* gaseous c-C4F8O⁻, doublet, much stretched, anion of: octafluorotetrahydrofuran: ωB97X-D3(BJ) highest F Hirshfeld spin population 0.30, least positive Hirshfeld spin population of any carbon atom 0.01, highest C Hirshfeld spin population 0.41, Hirshfeld ρ_s(O) 0.02
* gaseous SiF3(NEt2)⁻, doublet, anion of: (diethylamino)trifluorosilane: ωB97X-D3(BJ) (remark: the ion is at best metastable) highest F Hirshfeld spin population 0.10, Hirshfeld spin population on the NEt2 ligand 0.07
* gaseous C2F5CN⁻, doublet, much stretched, anion of: pentafluoropropionitrile: ωB97X-D3(BJ) highest F Hirshfeld spin population 0.28, least positive Hirshfeld spin population of any carbon atom 0.03, highest C Hirshfeld spin population 0.39, Hirshfeld ρ_s(N) 0.20
* gaseous CF3CH=CF2⁻, doublet, anion of: 1,1,3,3,3-pentafluoropropene: ωB97X-D3(BJ) highest F Hirshfeld spin population 0.09, lowest Hirshfeld spin population on one C atom that bears no H 0.05, highest Hirshfeld spin population on one C atom that bears no H 0.53, integrated spin density on the CH fragment (Hirshfeld partitioning) 0.24
* gaseous IrF3(OH)⁻, triplet, anion of: trifluoro(hydroxo)iridium: ωB97X-D3(BJ) highest F Hirshfeld spin population 0.08, Hirshfeld spin population on the hydroxo ligand 0.18
* gaseous RuF3(OH)⁺, doublet, cation of: trifluoro(hydroxo)ruthenium: ωB97X-D3(BJ) highest F Hirshfeld spin population 0.10, Hirshfeld spin population on the hydroxo ligand 0.02
* gaseous GeF3Br⁻, doublet, anion of: bromotrifluorogermane: ωB97X-D3(BJ) highest F Hirshfeld spin population 0.12, Hirshfeld ρ_s(Br) 0.32
* gaseous WF4(NH2)⁻, triplet, anion of: amidotetrafluorotungsten: ωB97X-D3(BJ) highest F Hirshfeld spin population 0.10, Hirshfeld spin population of the amido group 0.05